Computed values

Formula  Space group  System  Functional  Remark  Result
amorphous Al₂O₃ bearing 7.2 OH groups per square nanometer  -  surface Al atom (bonded to 5 O, and to Br of the adsorbate; 2.0 Å below the adsorbate-free surface's top heavy atom) beside intact adsorbed HfBr4, at a coverage of 0.90/nm²  r2SCAN on r2SCAN+rVV10 geometries  one small patch, and a learned potential made the glass; the surface is metastable, as it has a lower form; a bond of the surface opens  Bader atomic charge q(Al) in the electronic ground state 2.50 e; Bader atomic charge q(Al) in the core-hole final state, hole charge counted 2.85 e
clean (110) surface of NiAl  -  surface Al atom (bonded to 6 Ni and 2 Al, and to 2 F of the adsorbate; 0.3 Å above the adsorbate-free surface's top heavy atom) beside reacted F2 (split into 2 × F (on Al)), at a coverage of 1.08/nm²  r2SCAN on r2SCAN+rVV10 geometries  other products may be lower  Bader atomic charge q(Al) in the electronic ground state 1.97 e; Bader atomic charge q(Al) in the core-hole final state, hole charge counted 0.98 e
wurtzite AlN  P63mc  interstitial H, charge +1, atom: Al with 4 N at 1.83 to 2.09 Å and 3 Al at 2.59 Å, 2.0 Å from the defect  DFT (r2SCAN)  -  ground-state q_Bader(Al) 2.38 e; Bader charge difference Δq of Al (defective minus pristine crystal) -0.02 e
clean (110) surface of RuAl  -  surface Al atom (bonded to 6 Ru and 3 Al, and to 2 C and Co of the adsorbate; 0.2 Å below the adsorbate-free surface's top heavy atom) beside intact adsorbed dicobalt hexacarbonyl tert-butylacetylene, at a coverage of 1.00/nm²  r2SCAN on r2SCAN+rVV10 geometries  at best metastable, as a reacted form is lower  Bader atomic charge q(Al) in the electronic ground state 2.08 e; Bader atomic charge q(Al) in the core-hole final state, hole charge counted 0.82 e
adsorbate-free Al (111) facet  -  surface Al atom (bonded to 6 Al, and to N of the adsorbate; 0.6 Å above the adsorbate-free surface's top heavy atom) beside the adsorbed product of the step SiMe3(NMe2) → SiMe3* + NMe2*, at a coverage of 0.91/nm²  r2SCAN on r2SCAN+rVV10 geometries  the product may have lower forms  Bader atomic charge q(Al) in the electronic ground state 0.96 e; Bader atomic charge q(Al) in the core-hole final state, hole charge counted -0.11 e